Calculated properties

Co2AlSi2(0001)/ZnGeO3(0001) interface
functional: r2SCAN+rVV10
remark: this method failed a lab check: work of separation
ideal work of separation: 0.989 J m-2